Computed values

| crystal | symmetry | system | functional | remark | result |
|---|---|---|---|---|---|
| clean (-111)-oriented monoclinic HfO₂ surface | - | F atom (bonded to C, and to Hf of the surface) of intact adsorbed hexafluorobutadiene, coverage 0.76 per nm² | r2SCAN ΔSCF on r2SCAN+rVV10 geometries | not checked against measurements; at best metastable, as a reacted form is lower | core-level F 1s binding-energy shift (relative to F bonded to C in gaseous C4F6, 1.31 Å from its heavy neighbour) -3.10 eV; initial-state part of the F 1s shift (relative to F bonded to C in gaseous C4F6, 1.31 Å from its heavy neighbour) -1.17 eV; final-state (screening) part of the F 1s shift (relative to F bonded to C in gaseous C4F6, 1.31 Å from its heavy neighbour) -1.93 eV |
| ordered Hf₀.₅Zr₀.₅O₂ | Cmmm | lanthanum on the zirconium site | r2SCAN with HSE06 band edges + a polaron self-interaction correction | less sure for a partly filled d or f shell; the carriers may be the host's own; a charge may not be stable; the host's gap may be too narrow; this method missed its lab check | transition level above valence band (+1/0) 0.49 eV; transition level below conduction band (+1/0) 4.81 eV |
| interstitial Ru in amorphous Sc₂O₃ | - | charge -1, Fermi level at mid-gap, mean over cells' lowest sites | HSE06 on r2SCAN geometries | not checked against measurements; a learned potential made the glass | solution energy (against a free Ru atom) -0.54 eV |
| polar Pca2₁ phase of HfO₂ with 18.8 cat.% Eu and compensating vacancies on 4.69% of O sites | - | stress-free, one quasi-random Hf26Eu6O61 cell, single domain, axis 1 the long one and 3 along the polarization as counted from fluorite | r2SCAN+rVV10 | the polar phase is strongly distorted; a more distorted form of the stress-free polar phase is lower; functionals disagree widely | clamped-ion piezoelectric constant e33 0.39 C/m²; internal-strain part of the piezoelectric constant e33 -1.80 C/m² |